DFT results

Ag2InGaTe4 (I-42m), (100) surface, 9.4 Å film; WC; ionization potential: 4.58 eV
GdMn3O12V4 (Im-3, cubic), Co dopant on a Mn site, 1 out of 6; GGA-PBEsol; lattice constant a: 7.340 Å; mean distance from the doped site to its 4 nearest neighbours: 1.929 Å; change in volume per atom: -0.863 %
CdO3Sr2 (Immm, orthorhombic); AM05; calculated band gap: 0.75 eV
NaNdSe2 (R-3m); GGA-PBEsol (remark: doubtful); calculated band gap: 0.19 eV